- MgRuAs(10-10) surface [P-62m, hexagonal], 17.3 Å film: r2SCAN average nearest-neighbor distance 2.547 Å, distance between the top and bottom atomic planes of the slab 16.10 Å, min. internuclear distance 2.422 Å